Computed values

rev-vdW-DF2 gives the reaction Ir(Me-amd)(CO)2* → Ir(CO)2* + Me-amd* on Ir(111) precovered with 5.6 CO per nm² (1.61 nm² cell, Me-amd: N,N'-dimethylacetamidinate) (remark: this method missed its lab check on clean surfaces' barriers; a lower path may have been missed; DFT didn't follow the whole path) a reaction barrier measured from the adsorbed reactant of 0.85 eV and a TS energy vs. gas-phase reactant of -1.71 eV.
RPBE on r2SCAN geometries gives Ca migration by the vacancy mechanism in ScAl [Pm-3m] (on Sc's site, paired with a vacancy of Sc) (remark: not checked against measurements) an impurity–vacancy binding energy (positive if attractive) of 0.11 eV.
optB88-vdW//rev-vdW-DF2 gives CH2CNH(a) → CH2CN(a) + H(a) on RuAl(110)-Al/Ru (remark: not checked against measurements) a reaction energy relative to isolated adsorbed species, without coadsorbate interactions of 0.00 eV.
r2SCAN+rVV10 predicts that initially bare Rh(111), after adsorbing 4.0 F per nm² (0.75 nm² cell) (remark: from a provisional projection; r2SCAN+rVV10's magnetism here may be an artefact) has a bond-averaged F–Rh ICOHP for added F with 3-fold Rh coordination in an fcc hollow of -1.34 eV and a mean ICOBI per F–Rh bond for F adsorbed in an fcc hollow and coordinated to 3 Rh of 0.16.
PBE0-D3(BJ)//ωB97X-D3(BJ) predicts that the gas-phase protolysis Rh(MeCp)(chd) + HI → Rh(chd)I + MeCpH (MeCpH: 1-methylcyclopentadiene, chd: 1,3-cyclohexadiene) (remark: the same calculation in ωB97M-V missed its lab check on activation energies; the saddle lies below the separated products) has an activation enthalpy at 298 K relative to the separated reactants on the singlet surface of 32.7 kJ/mol.
r2SCAN with half a core hole gives an O atom (neighbours Ga at 1.88 Å (which has 4 O), Zn at 1.98 Å (4 O), Zn at 2.00 Å (4 O), Zn at 2.04 Å (4 O)) in amorphous GaZnO_x (Ga/Zn = 1/2) (non-defective cell, melt-quench realization 6, spectrum broadened by 1 eV, photon energies calibrated using the experimental ZnO peak) (remark: such values missed their lab check; a learned potential made the glass) an O K-edge absorption onset at a cross section of 0.25 Mb of 533.05 eV, an E_centroid (O K-edge XAS, 528–548 eV) of 538.88 eV, an O K-edge XAS peak position (1st of 2 peaks) of 537.2 eV and an absorption peak position E_peak at the O K edge (peak 2 of 2) of 546.5 eV.
RPBE//r2SCAN+rVV10 gives the reaction Si3H8(g) → Si2H5* + SiH3* (dissociative adsorption) at the two atoms of one dimer (bare Ge and bare Ge) on otherwise chlorine-terminated Ge(001) 2x1 surface (2.56 nm² slab cell) (remark: r2SCAN+rVV10 missed its lab check on barriers; one fragment hasn't reached its own site; other bonds change too) a backward reaction barrier of 0.05 eV.
r2SCAN+rVV10 predicts that zinc- and germanium-codoped wurtzite AlN, with 8.33% and 8.33% of cation sites occupied, respectively (zero stress, one Al40Zn4Ge4N48 SQS supercell, best unconstrained minimum-energy path found for switching 48 f.u.) has a V/N_cation at the transition state of 21.48 Å³, an axial ratio c/a at the transition state of 1.620 and a computed E_gap (at the transition state) of 3.03 eV.